Calculated properties

1. Hf<sub>3</sub>Se [I-4]: r2SCAN (remark: doubtful: it includes the strain energy of another functional's geometry) ΔE<sub>f</sub> -0.62 eV atom⁻¹
2. Ru<sub>2</sub>Co<sub>3</sub> [Immm]: PBEsol ΔE<sub>f</sub> 0.15 eV atom⁻¹
3. Pd6AuIn8 [R-3]: rev-vdW-DF2 (remark: doubtful: it includes the strain energy of another functional's geometry) ΔE<sub>f</sub> -0.38 eV atom⁻¹
4. Mg<sub>3</sub>TiRh<sub>4</sub> [R-3m]: PBEsol ΔE<sub>f</sub> -0.61 eV atom⁻¹